First-principles data

formula, symmetry, case, functional, surface energy [J/m²]
NdPO4, P6222, (11-20) surface, DFT (r2SCAN), 0.8
NbAsO₅(102̄) slab, "C2/c, monoclinic", -, r2SCAN+rVV10, 1.0